Computed values

## PrNb2Ir2 (space group I4/mmm)
PBEsol results
mean atomic volume: 20.6 Å³/atom

## WPt$_2$ intermetallic (space group No. 71), (0 0 1) slab
RPBE results
γ$_{surf}$: 2.07 J m-2

## ZnGa$_2$GeAs$_4$ (space group No. 121)
r²SCAN+rVV10 results
bulk modulus B: 74 GPa

## stannite Cu$_2$HgSnSe$_4$ (space group No. 121)
the study of doping limits (r²SCAN, against HSE06's band edges) results
VBM-referenced Fermi energy at the hole-doping limit: 0.16 eV
n-type Fermi-level limit below E$_C$: -0.351 eV